Computed values

1. tetragonal Ti$_3$Ru$_2$Ir [P4/mmm, #123]: PBEsol second-order elastic constant C$_{33}$ 399.5 GPa, second-order elastic constant C$_{44}$ 95.46 GPa, orientationally averaged unscreened plasma frequency 4.221 eV, in-plane Drude plasma frequency 4.582 eV, intraband plasma frequency ω$_p$ (E ∥ c) 3.385 eV, orientation-averaged ρλ product 12.49 10⁻¹⁶ Ω m²
2. orthorhombic TaW$_3$ [Immm, #71]: HSE06 average volume per atom 16.3 Å³/atom
3. tetragonal GaAlN$_2$ [I$\bar{4}$2d, #122]: r2SCAN ΔE relative to P$\bar{4}$m2 -2.51 meV per atom
4. tetragonal NaGaSe$_2$ [I$\bar{4}$2d, #122]: HSE06 calculated E$_g$ 2.82 eV
5. CaCuZn [Imma]: PBEsol resistivity ρ at 300 K 14.9 μΩ-cm
6. triclinic SnGe$_2$S$_5$Te [P1, #1]: r2SCAN+D3(BJ) orientationally averaged effective hole mass (harmonic average) 0.844 mₑ
7. orthorhombic Nb$_2$CN [Pmmn, #59]: MS0 (remark: doubtful: it includes the strain energy of another functional's geometry) heat of formation -0.76 eV atom⁻¹
8. rhombohedral ScTiP$_2$ [R$\bar{3}$m, #166], pressurized to 20 GPa: r2SCAN+D3(BJ) calculated E$_g$ 0.00 eV